Simulation summary

We ran PBEsol ΔSCF on HSE06 geometries on a C atom (bonded to 3 Si at 1.80 to 1.85 Å; 1.6 Å from the defect's centre; 0.9 Å into the 4H-SiC from the interface at the C face (000-1) of 4H-SiC) at interstitial H (charge -1; 0.5 Å into the amorphous SiO2 from the interface at the C face (000-1) of 4H-SiC) in a stack of nitrided SiO2 on the polar faces of 4H-SiC (remark: atoms' shifts narrowly missed their lab check; one small model of the interface; its carriers may lie in a trap of the stack's own; the H stays a proton, with its electrons on the stack's own atoms) and found that its core-level C 1s binding-energy shift (relative to the mean line inside the 4H-SiC without the defect) is -1.32 eV, its initial-state part of the C 1s shift (relative to the mean line inside the 4H-SiC without the defect) is -1.39 eV and its final-state (screening) part of the C 1s shift (relative to the mean line inside the 4H-SiC without the defect) is 0.07 eV.

When a C atom (in C7H12HfNO; bonded to H, 2 C and Hf; one of 5 alike) of the adsorbed product of the step O-Hf(C5H5)(NMe2)2* + H2O → O-Hf(C5H5)(NMe2)(OH)* + HNMe2 (earlier: HfCp(NMe2)3 binds at O-H and loses NMe2 as HNMe2) on amorphous HfO2 with 6.7 OH per nm² (coverage 0.84 per nm²) is calculated with HSE06 ΔSCF on r²SCAN+rVV10 geometries (remark: not checked against measurements; one small patch, and a learned potential made the glass; the product may have lower forms), the core-level C 1s binding-energy shift (relative to C bonded to H, 2 C and Hf in gaseous HfCp(NMe2)3) is -0.63 eV.

When a C atom (in a molecule with no bond to the surface; bonded to 3 H and N; one of 6 alike) of intact adsorbed HfCp(NMe2)3 on H/Ru(0001) (1 ML, fcc hollow) (surface coverage 0.99 nm⁻²) is calculated with RPBE ΔSCF on r²SCAN+rVV10 geometries (remark: not checked against measurements; at best metastable, as a reacted form is lower), the core-level C 1s binding-energy shift (relative to C bonded to 3 H and N in gaseous HfCp(NMe2)3, after adding the adsorbate-free surface's work function) is -0.96 eV.

We ran r²SCAN ΔSCF on r²SCAN+rVV10 geometries on a C atom (bonded to H, N and C; one of 2 alike) of intact adsorbed pyridine on hydroxyl-terminated alpha-Al₂O₃(1-102) with 4.1 terminal and 4.1 bridging OH groups per square nanometer (surface coverage 0.82 nm⁻²) (remark: not checked against measurements) and found that its core-level C 1s binding-energy shift (relative to C bonded to H, N and C in gaseous pyridine) is -0.63 eV, its initial-state part of the C 1s shift (relative to C bonded to H, N and C in gaseous pyridine) is 0.47 eV and its final-state (screening) part of the C 1s shift (relative to C bonded to H, N and C in gaseous pyridine) is -1.10 eV.

When a C-for-O substitution neighboring a Ga-for-Hf substitution (C_O–Ga_Hf) in ordered Hf₀.₅Zr₀.₅O₂ (space group Pc) (polar orthorhombic phase, Hf and Zr in alternate (001) planes, charge -3, on the O site with 2 Hf at 2.12 to 2.24 Å and 2 Zr at 2.15 to 2.26 Å, atom: C with 1 Ga at 1.94 Å, 2 Zr at 2.15 to 2.19 Å and 1 Hf at 2.18 Å, part of the defect) is calculated with HSE06 ΔSCF on r²SCAN geometries (remark: such values missed their lab check), the core-level C 1s binding-energy shift (relative to C on O's site at charge -2) is 0.24 eV.

When a C atom (bonded to 3 H and C) of intact adsorbed EtCOOH on hydroxylated monoclinic ZrO2(-111), with 4.5 bridging OH per nm² (coverage 0.75 per nm²) is calculated with r²SCAN ΔSCF on r²SCAN+rVV10 geometries (remark: not checked against measurements; at best metastable, as a reacted form is lower; a bond of the surface opens), the core-level C 1s binding-energy shift (relative to C bonded to 3 H and C in gaseous EtCOOH) is -1.03 eV, the initial-state part of the C 1s shift (relative to C bonded to 3 H and C in gaseous EtCOOH) is 0.04 eV and the final-state (screening) part of the C 1s shift (relative to C bonded to 3 H and C in gaseous EtCOOH) is -1.07 eV.

When a C atom (bonded to 3 H and C; one of 2 alike) of intact adsorbed acetylacetone (enol) on clean (101) face of TiO₂ in the anatase structure (surface coverage 0.86 nm⁻²) is calculated with HSE06 ΔSCF on r²SCAN+rVV10 geometries (remark: not checked against measurements), the core-level C 1s binding-energy shift (relative to C bonded to 3 H and C in gaseous Hacac, a mean over 2 such atoms) is -0.19 eV.

We ran RPBE ΔSCF on r²SCAN+rVV10 geometries on a C atom (bonded to H and 2 C, and to Cu of the surface; one of 2 alike) of intact adsorbed tricarbonyl(1,3-cyclohexadiene)ruthenium on clean Cu(111) (surface coverage 1.14 nm⁻²) (remark: not checked against measurements; partly dissociated, with a bond stretched by over 18%; at best metastable, as a reacted form is lower) and found that its core-level C 1s binding-energy shift (relative to C bonded to H, 2 C and Ru in gaseous Ru(chd)(CO)3, a mean over 2 such atoms, after adding the adsorbate-free surface's work function) is -2.07 eV.

When a C atom (in a molecule with no bond to the surface; bonded to 2 H, N and C) of intact adsorbed (3-aminopropyl)triethoxysilane on β-Si3N4(0001) with 6.0 NH2 and 6.0 NH per nm² (coverage 0.67 per nm²) is calculated with r²SCAN ΔSCF on r²SCAN+rVV10 geometries (remark: not checked against measurements), the core-level C 1s binding-energy shift (relative to C bonded to 2 H, N and C in gaseous APTES) is -0.97 eV, the initial-state part of the C 1s shift (relative to C bonded to 2 H, N and C in gaseous APTES) is -0.07 eV and the final-state (screening) part of the C 1s shift (relative to C bonded to 2 H, N and C in gaseous APTES) is -0.90 eV.

We ran HSE06 ΔSCF on r²SCAN+rVV10 geometries on a C atom (in a molecule with no bond to the surface; bonded to 2 H, N and C) of intact adsorbed HNEtMe on α-cristobalite SiO2(101) with 4.9 single silanols per nm² (coverage 0.61 per nm²) (remark: not checked against measurements; at best metastable, as a reacted form is lower) and found that its core-level C 1s binding-energy shift (relative to C bonded to 2 H, N and C in gaseous HNEtMe) is 0.31 eV.

We ran PBEsol ΔSCF on r²SCAN+rVV10 geometries on a C atom (in C6H18N3Ti; bonded to 3 H and N; one of 6 alike) of the adsorbed product of the step Ti(NMe2)4 → Ti(NMe2)3* + NMe2* on Mo(110) with one threefold-site O atom per two top-layer Mo atoms (2×1 periodicity) (surface coverage 0.89 nm⁻²) (remark: not checked against measurements; the product may have lower forms) and found that its core-level C 1s binding-energy shift (relative to C bonded to 3 H and N in gaseous Ti(NMe2)4, a mean over 8 such atoms, after adding the adsorbate-free surface's work function) is -0.33 eV.

When a C atom (bonded to 3 H and N; one of 2 alike) of intact adsorbed SiMe3(NMe2) on amorphous Ta2O5 with 4.7 OH per nm² (coverage 0.79 per nm²) is calculated with HSE06 ΔSCF on r²SCAN+rVV10 geometries (remark: not checked against measurements; one small patch, and a learned potential made the glass; the surface is metastable, as it has a lower form; at best metastable, as a reacted form is lower), the core-level C 1s binding-energy shift (relative to C bonded to 3 H and N in gaseous SiMe3(NMe2)) is -1.33 eV.

When a C atom (in C6H16NSi; bonded to H, N and 2 C; one of 2 alike) of reacted SiH3(NiPr2) (split into C6H16ClNSi (with Cl from the slab, with no bond to the surface) and H (on Ge)) on Si₀.₅Ge₀.₅(100)-2×1 with 1 ML of Cl (one on every dimer atom) (surface coverage 0.82 nm⁻²) is calculated with r²SCAN ΔSCF on r²SCAN+rVV10 geometries (remark: not checked against measurements; one random arrangement of the alloy; other products may be lower), the core-level C 1s binding-energy shift (relative to C bonded to H, N and 2 C in gaseous SiH3(NiPr2)) is -0.39 eV, the initial-state part of the C 1s shift (relative to C bonded to H, N and 2 C in gaseous SiH3(NiPr2)) is 0.57 eV and the final-state (screening) part of the C 1s shift (relative to C bonded to H, N and 2 C in gaseous SiH3(NiPr2)) is -0.96 eV.

We ran r²SCAN ΔSCF on r²SCAN+rVV10 geometries on a C atom (in C2H8N, which has no bond to the surface; bonded to 3 H and N; one of 2 alike) of reacted HNMe2 (turned into C2H8N (with H from the slab, with no bond to the surface)) on AlN(0001), with OH on three in four of the top Al atoms and H2O on the rest (coverage 1.00 per nm²) (remark: not checked against measurements; the slab has an unscreened polarization field; the surface is metastable, as it has a lower form; other products may be lower) and found that its core-level C 1s binding-energy shift (relative to C bonded to 3 H and N in gaseous HNMe2) is 0.32 eV, its initial-state part of the C 1s shift (relative to C bonded to 3 H and N in gaseous HNMe2) is 1.37 eV and its final-state (screening) part of the C 1s shift (relative to C bonded to 3 H and N in gaseous HNMe2) is -1.05 eV.

We ran RPBE ΔSCF on r²SCAN+rVV10 geometries on a C atom (in C2H6N; bonded to 3 H and N; one of 2 alike) of the adsorbed product of the step Ti(NMe2)4 → Ti(NMe2)3* + NMe2* on bare Ni(111) (coverage 1.20 per nm²) (remark: not checked against measurements; the product may have lower forms) and found that its core-level C 1s binding-energy shift (relative to C bonded to 3 H and N in gaseous Ti(NMe2)4, a mean over 8 such atoms, after adding the adsorbate-free surface's work function) is -0.83 eV.

When a C atom (bonded to 2 H, N and C; one of 4 alike) of intact adsorbed Hf(NEtMe)4 on Si(100)-(2×1) slab with one OH at the same end of every dimer in a row and one H at the opposite end (surface coverage 0.42 nm⁻²) is calculated with HSE06 ΔSCF on r²SCAN+rVV10 geometries (remark: not checked against measurements; the surface is metastable, as it has a lower form; at best metastable, as a reacted form is lower), the core-level C 1s binding-energy shift (relative to C bonded to 2 H, N and C in gaseous Hf(NEtMe)4) is -0.75 eV.

When a C atom (in a molecule with no bond to the surface; bonded to H, 2 C and Hf; one of 5 alike) of intact adsorbed HfCp(NMe2)3 on bare MgO(100) (coverage 0.71 per nm²) is calculated with r²SCAN ΔSCF on r²SCAN+rVV10 geometries (remark: not checked against measurements), the core-level C 1s binding-energy shift (relative to C bonded to H, 2 C and Hf in gaseous HfCp(NMe2)3) is 0.03 eV, the initial-state part of the C 1s shift (relative to C bonded to H, 2 C and Hf in gaseous HfCp(NMe2)3) is 0.72 eV and the final-state (screening) part of the C 1s shift (relative to C bonded to H, 2 C and Hf in gaseous HfCp(NMe2)3) is -0.69 eV.

We ran HSE06 ΔSCF on r²SCAN+rVV10 geometries on a C atom (in C2H5; bonded to 2 H and C, and to Si of the surface) of reacted ZnEt2 (split into C2H5Zn (on C and Si) and C2H5 (on Si)) on bare 4H-polytype SiC(11-20) (surface coverage 0.93 nm⁻²) (remark: not checked against measurements; other products may be lower) and found that its core-level C 1s binding-energy shift (relative to C bonded to 2 H, C and Zn in gaseous ZnEt2) is -0.43 eV.

When a C atom (in C8H24N4Ta; bonded to 3 H and N; one of 8 alike) of the adsorbed product of the step O-H* + Ta(NMe2)5 → O-Ta(NMe2)4* + HNMe2 on hydroxylated wurtzite ZnO(10-10), with 3.0 terminal OH, 3.0 bridging OH and 3.0 H2O per nm² (coverage 0.75 per nm²) is calculated with r²SCAN ΔSCF on r²SCAN+rVV10 geometries (remark: not checked against measurements; the product may have lower forms), the core-level C 1s binding-energy shift (relative to C bonded to 3 H and N in gaseous Ta(NMe2)5) is -0.86 eV, the initial-state part of the C 1s shift (relative to C bonded to 3 H and N in gaseous Ta(NMe2)5) is 0.12 eV and the final-state (screening) part of the C 1s shift (relative to C bonded to 3 H and N in gaseous Ta(NMe2)5) is -0.98 eV.

When a C atom (bonded to 2 O and C) of intact adsorbed EtCOOH on bare Co(0001) (coverage 1.19 per nm²) is calculated with RPBE ΔSCF on r²SCAN+rVV10 geometries (remark: not checked against measurements), the core-level C 1s binding-energy shift (relative to C bonded to 2 O and C in gaseous EtCOOH, after adding the adsorbate-free surface's work function) is -2.63 eV.

When a C atom (in CH3; bonded to 3 H, and to O of the surface) of reacted AlMe2Cl (split into CH3AlCl (on Cu and O) and CH3O (with O from the slab, with no bond to the surface)) on bare Cu₂O (111) substrate (surface coverage 0.81 nm⁻²) is calculated with PBEsol ΔSCF on r²SCAN+rVV10 geometries (remark: not checked against measurements; another termination may be more stable; the surface is metastable, as it has a lower form; other products may be lower; less sure, as electrons probably drifted into a level that the hole pulls down), the core-level C 1s binding-energy shift (relative to C bonded to 3 H and Al in gaseous AlMe2Cl) is 1.60 eV.

We ran RPBE ΔSCF on r²SCAN+rVV10 geometries on a C atom (in C11H10Co2O5; bonded to O and Co; one of 5 alike) of the adsorbed product of the step CCTBA → CO* + C11H10Co2O5* (CCTBA dissociates at its Co-C bond) on clean Al(111) (surface coverage 0.91 nm⁻²) (remark: not checked against measurements; the product may have lower forms) and found that its core-level C 1s binding-energy shift (relative to C bonded to O and Co in gaseous CCTBA, a mean over 6 such atoms, after adding the adsorbate-free surface's work function) is -2.56 eV.

When a C atom (in a molecule with no bond to the surface; bonded to 3 H and Si; one of 6 alike) of intact adsorbed SiMe3(NHSiMe3) on amorphous InGaZnO₄ bearing 6.9 OH groups per square nanometer (surface coverage 0.86 nm⁻²) is calculated with HSE06 ΔSCF on r²SCAN+rVV10 geometries (remark: not checked against measurements; one small patch, and a learned potential made the glass; the surface is metastable, as it has a lower form), the core-level C 1s binding-energy shift (relative to C bonded to 3 H and Si in gaseous SiMe3(NHSiMe3)) is -0.27 eV.

When a C atom (in C5H7O2; bonded to H and 2 C, and to Ir of the surface) of the adsorbed product of the step Cu(acac)2 → Cu(acac)* + acac* on clean Ir(111) (surface coverage 0.98 nm⁻²) is calculated with RPBE ΔSCF on r²SCAN+rVV10 geometries (remark: not checked against measurements; the product may have lower forms), the core-level C 1s binding-energy shift (relative to C bonded to 4 H in gaseous CH4, after adding the adsorbate-free surface's work function) is -1.29 eV.

We ran r²SCAN ΔSCF on r²SCAN+rVV10 geometries on a C atom (in C6H17HfN2O; bonded to 3 H and N; one of 2 alike) of the adsorbed product of the step O-Hf(NEtMe)3* + H2O → O-Hf(NEtMe)2(OH)* + HNEtMe (earlier: Hf(NEtMe)4 binds at O-H and loses NEtMe as HNEtMe) on hydroxylated hexagonal La2O3(0001), with 10.0 OH per nm² (coverage 0.83 per nm²) (remark: not checked against measurements; one of several forms of this termination; the surface is metastable, as it has a lower form; the product may have lower forms; a little less sure, as it converged slowly) and found that its core-level C 1s binding-energy shift (relative to C bonded to 3 H and N in gaseous Hf(NEtMe)4, a mean over 4 such atoms) is -1.50 eV and its final-state (screening) part of the C 1s shift (relative to C bonded to 3 H and N in gaseous Hf(NEtMe)4, a mean over 4 such atoms) is -0.78 eV.

We ran r²SCAN ΔSCF on r²SCAN+rVV10 geometries on a C atom (bonded to H, 2 C and Ru, and to Rh of the surface) of intact adsorbed Ru(EtCp)2 on clean Rh(111) (surface coverage 1.01 nm⁻²) (remark: not checked against measurements; partly dissociated, with a bond stretched by over 18%) and found that its core-level C 1s binding-energy shift (relative to C bonded to H, 2 C and Ru in gaseous Ru(EtCp)2, 1.43, 1.43 and 2.18 Å from its heavy neighbours, after adding the adsorbate-free surface's work function) is -0.59 eV and its initial-state part of the C 1s shift (relative to C bonded to H, 2 C and Ru in gaseous Ru(EtCp)2, 1.43, 1.43 and 2.18 Å from its heavy neighbours, after adding the adsorbate-free surface's work function) is 2.04 eV.

We ran r²SCAN ΔSCF on r²SCAN+rVV10 geometries on a C atom (in C2H6N; bonded to 3 H and N; one of 2 alike) of the adsorbed product of the step Sn(NMe2)4 → Sn(NMe2)3* + NMe2* on bare TiN (100) substrate (surface coverage 0.86 nm⁻²) (remark: not checked against measurements; the product may have lower forms; the hole is probably overscreened in this small cell) and found that its core-level C 1s binding-energy shift (relative to C bonded to 3 H and N in gaseous Sn(NMe2)4, after adding the adsorbate-free surface's work function) is -2.06 eV and its final-state (screening) part of the C 1s shift (relative to C bonded to 3 H and N in gaseous Sn(NMe2)4, after adding the adsorbate-free surface's work function) is -1.89 eV.